{"compound": "K₂S₂", "space_group": "P6̄2m, no. 189", "method": "r²SCAN+rVV10", "volume [Å³ per atom]": 29.7}
{"compound": "MgCdZn₂S₄", "space_group": "I4̄2m, no. 121", "method": "r²SCANh", "theoretical least direct gap [eV]": 3.25, "theoretical band gap with spin-orbit coupling [eV]": 3.22, "density [g/cm³]": 3.79, "energy above competing phases [meV/atom]": 24}